Task: estimate the r2SCAN with semicore states result for an O atom (bonded to 1 In and 2 Ga at 1.86 to 2.11 Å) in low-density a-InGaZnO$_4$ model with ρ = 5.24 g·cm⁻³ (defect-free, melt-quenched sample 1) (remark: such values missed their lab check; a learned potential made the glass).
Answer: NQCC C_Q for ¹⁷O 5.32 MHz